Simulation summary

When Sn2PaK3S6 [C2/m, no. 12] is calculated with r2SCAN+rVV10, the electron effective mass for density of states calculations is 16 mₑ, the N_C (300 K) is 1.6e+21 cm⁻³, the energy separation to the next conduction band is 0.08 eV, the hole effective mass is 0.91 mₑ, the valence band DOS mass is 2.4 mₑ and the N_v at room temperature is 9.2e+19 cm⁻³.
When tetragonal WO3 [P4/nmm, no. 129] is calculated with r²SCAN, the electron effective mass for density of states calculations is 1.5 mₑ, the N_C (300 K) is 4.4e+19 cm⁻³, the energy separation to the next conduction band is 0.97 eV, the hole effective mass is 1.6 mₑ, the valence band DOS mass is 4.7 mₑ and the N_v at room temperature is 2.5e+20 cm⁻³.
When Rb3GeF7 [P4/mbm, no. 127] is calculated with r²SCAN, the electron effective mass for density of states calculations is 0.60 mₑ, the N_C (300 K) is 1.2e+19 cm⁻³, the energy separation to the next conduction band is 1.26 eV, the hole effective mass is 5.3 mₑ, the valence band DOS mass is 21 mₑ and the N_v at room temperature is 2.5e+21 cm⁻³.
When TiNa3CsO4 [P-1, no. 2] is calculated with r²SCAN, the electron effective mass for density of states calculations is 0.65 mₑ, the N_C (300 K) is 1.3e+19 cm⁻³, the energy separation to the next conduction band is 0.65 eV, the hole effective mass is 13 mₑ, the valence band DOS mass is 10 mₑ and the N_v at room temperature is 8.5e+20 cm⁻³.
When SiC3H9Cl [P21/m, no. 11] is calculated with r2SCAN+rVV10, the electron effective mass for density of states calculations is 0.54 mₑ, the N_C (300 K) is 9.9e+18 cm⁻³, the energy separation to the next conduction band is 0.79 eV, the hole effective mass is 4.7 mₑ, the valence band DOS mass is 8.5 mₑ and the N_v at room temperature is 6.2e+20 cm⁻³.
We ran r²SCAN on MoY2O6 [P42/mnm, no. 136] and found that its electron effective mass for density of states calculations is 2.7 mₑ, its N_C (300 K) is 1.1e+20 cm⁻³, its energy separation to the next conduction band is 0.09 eV, its hole effective mass is 2.4 mₑ, its valence band DOS mass is 2.4 mₑ and its N_v at room temperature is 9.5e+19 cm⁻³.
We ran r2SCAN+rVV10 on In2BaTe4 [Cccm, no. 66] and found that its electron effective mass for density of states calculations is 0.28 mₑ, its N_C (300 K) is 3.7e+18 cm⁻³, its energy separation to the next conduction band is 0.92 eV, its hole effective mass is 0.84 mₑ, its valence band DOS mass is 1.7 mₑ and its N_v at room temperature is 5.4e+19 cm⁻³.
We ran r2SCAN+rVV10 on K5AsS4F2 [Amm2, no. 38] and found that its electron effective mass for density of states calculations is 1.3 mₑ, its N_C (300 K) is 3.7e+19 cm⁻³, its energy separation to the next conduction band is 1.72 eV, its hole effective mass is 4.1 mₑ, its valence band DOS mass is 5.7 mₑ and its N_v at room temperature is 3.4e+20 cm⁻³.
When Sn2Sr5P6 [Pbam, no. 55] is calculated with r2SCAN+rVV10, the electron effective mass for density of states calculations is 0.25 mₑ, the N_C (300 K) is 3.2e+18 cm⁻³, the energy separation to the next conduction band is 0.29 eV, the hole effective mass is 0.58 mₑ, the valence band DOS mass is 2.2 mₑ and the N_v at room temperature is 7.9e+19 cm⁻³.
We ran r2SCAN+U on Sr6YCrB6O18 [R-3, no. 148] and found that its electron effective mass for density of states calculations is 7.4 mₑ, its N_C (300 K) is 5.1e+20 cm⁻³, its energy separation to the next conduction band of the same spin is 0.00 eV, its separation between the spin-up and spin-down conduction band minima is 0.69 eV, its hole effective mass is 20 mₑ and its valence band DOS mass is 12 mₑ.
When InBiSeS2 [P21/m, no. 11] is calculated with r2SCAN+rVV10, the electron effective mass for density of states calculations is 0.52 mₑ, the N_C (300 K) is 9.4e+18 cm⁻³, the energy separation to the next conduction band is 0.20 eV, the hole effective mass is 1.2 mₑ, the valence band DOS mass is 4.3 mₑ and the N_v at room temperature is 2.2e+20 cm⁻³.
When NiC8H12S4 [P-1, no. 2] is calculated with r2SCAN+rVV10, the electron effective mass for density of states calculations is 3.0 mₑ, the N_C (300 K) is 1.3e+20 cm⁻³, the energy separation to the next conduction band is 1.35 eV, the hole effective mass is 0.78 mₑ, the valence band DOS mass is 0.97 mₑ and the N_v at room temperature is 2.4e+19 cm⁻³.